Calculated properties

Calculations on a N$_{O}$ center (site 3 of 5) in rhombohedral Sc$_{4}$Y$_{2}$O$_{9}$ [#146] (N doping level: 11.1%) with DFT (PBEsol) yield a lattice parameter a of 5.971 Å, a c of 17.19 Å, a doped-site bond distance d$_{avg}$, averaged over the 3 nearest neighbours of 2.352 Å and a lattice volume change on a per-atom basis of 0.651 %.
Calculations on a Pb$_{In}$ center in hexagonal InAl$_{3}$C$_{3}$ [#187] (1 out of 4) with DFT (PBEsol) yield a ΔE$_{sub}$ of 0.59 eV.
Calculations on the orthorhombic GeSnO$_{4}$ (010) surface [#65] (13.3 Å slab) with vdW-DF yield a calculated E$_{gap}$ of 1.03 eV.
With EAM (force field), we obtain for the (010) surface of CoNi2Al2 [Imm2] (5.3 Å film) a γ$_{surf}$ of 2.41 J/m².